1. Pb2NbZrO6 (P4/mmm): r²SCAN+rVV10 density of states within about 0.2 eV of the Fermi level 0.375 states/eV per atom
2. B4N3P (P3m1, No. 156): PBE density of states within about 0.2 eV of the Fermi level 0.076 states/eV per atom
3. RhCu (P-6m2): PBE+SOC density of states within about 0.2 eV of the Fermi level 1.454 states/eV per atom, mean Fermi velocity 2.583 10⁵ m/s, largest spin moment on one atom 0.000 μB
4. PbZn2Sb (Pm, No. 6): LDA density of states within about 0.2 eV of the Fermi level 0.406 states/eV per atom, mean Fermi velocity 9.317 10⁵ m/s
5. Sn2Ni3Au2 (C2/m, No. 12), +1.5% uniaxial strain along [001]: revPBE density of states within about 0.2 eV of the Fermi level 0.674 states/eV per atom
6. ordered Ta0.4Nb0.6N (P-6m2, No. 187): r2SCAN (remark: doubtful) density of states within about 0.2 eV of the Fermi level 0.042 states/eV per atom
7. HfNb3N4 (Imm2), +3% biaxial strain in the (100) plane, other dimensions held: r2SCAN density of states within about 0.2 eV of the Fermi level 0.360 states/eV per atom, energy relative to the unstrained cell 42.67 meV/atom, mean in-plane stress, positive in tension 19.85 GPa
8. Ti3ZrSi3Ge (Pm, No. 6), +1.5% biaxial strain in the (010) plane: PBEsol density of states within about 0.2 eV of the Fermi level 0.327 states/eV per atom, energy relative to the unstrained cell 5.681 meV/atom, mean in-plane stress, positive in tension 3.797 GPa
9. MgLaTl (P-62m), +1.6% uniaxial strain along [11-20]: PBE (remark: doubtful) density of states within about 0.2 eV of the Fermi level 0.282 states/eV per atom
10. NiPt2CoGe4 (Pm, No. 6): LAK density of states within about 0.2 eV of the Fermi level 0.339 states/eV per atom
11. MoN (P-62m, No. 189): PBE+SOC density of states within about 0.2 eV of the Fermi level 0.871 states/eV per atom
12. GaZn5 (P-6m2, No. 187), -4.5% uniaxial strain along [1-100]: PBEsol (remark: doubtful: the k-mesh, or the interpolation on it, may be too coarse) density of states within about 0.2 eV of the Fermi level 0.248 states/eV per atom
13. Ni2PtMn (Pmmm, No. 47), +1% uniaxial strain along [001]: WC density of states within about 0.2 eV of the Fermi level 1.354 states/eV per atom, mean Fermi velocity 2.149 10⁵ m/s, spin polarisation near the Fermi level -6.75 %, largest spin moment on one atom 3.411 μB
14. Si2VMo2N5 (R3m, No. 160), +1.5% uniaxial strain along [0001], other dimensions held: r2SCAN density of states within about 0.2 eV of the Fermi level 0.389 states/eV per atom
15. Co6TaTi (P4/mmm, No. 123), +1.5% uniaxial strain along [100]: PBE density of states within about 0.2 eV of the Fermi level 1.103 states/eV per atom
16. CuAu-type BiNa: PBEsol density of states within about 0.2 eV of the Fermi level 0.353 states/eV per atom, mean Fermi velocity 11.15 10⁵ m/s, Drude plasma energy (mean over directions) 7.271 eV, Drude plasma energy (in the basal plane) 8.607 eV, Drude plasma energy (along c) 3.235 eV, resistivity times mean free path, ρλ (mean over directions) 12.64 10⁻¹⁶ Ω m²
17. Ga2Zr (Fddd, No. 70), on the lattice of ZrSn2: LDA density of states within about 0.2 eV of the Fermi level 1.140 states/eV per atom
18. ordered PbGe0.5Si2.5 (Cmm2, No. 35): PBE density of states within about 0.2 eV of the Fermi level 0.070 states/eV per atom
19. ordered Ti0.5Zr0.5Si2 (Amm2, No. 38), on the lattice of TiVSi4: PBE density of states within about 0.2 eV of the Fermi level 0.205 states/eV per atom
20. La2FeAlO6 (R-3), -0.8% biaxial strain in the (0001) plane: PBEsol (remark: doubtful: the run may have ended in a false, metastable or unconverged electronic or spin state) density of states within about 0.2 eV of the Fermi level 0.489 states/eV per atom, spin polarisation near the Fermi level -100 %, largest spin moment on one atom 0.876 μB, energy relative to the unstrained cell 1.678 meV/atom
21. TaSiCSn (Pmm2), -2.4% biaxial strain in the (001) plane: PBE density of states within about 0.2 eV of the Fermi level 0.452 states/eV per atom, mean Fermi velocity 4.537 10⁵ m/s, mean in-plane stress, positive in tension -5.937 GPa
22. InBiSTe2 (R3m, No. 160): r²SCAN+D3(BJ) density of states within about 0.2 eV of the Fermi level 0.174 states/eV per atom
23. ZrTaSe2 (P-6m2, No. 187): r2SCAN density of states within about 0.2 eV of the Fermi level 1.021 states/eV per atom, mean Fermi velocity 2.556 10⁵ m/s
24. ReMo2 (Fmmm, No. 69), -2% biaxial strain in the (001) plane: PBEsol density of states within about 0.2 eV of the Fermi level 0.856 states/eV per atom, mean Fermi velocity 6.676 10⁵ m/s, energy relative to the unstrained cell 20.31 meV/atom, mean in-plane stress, positive in tension -10.94 GPa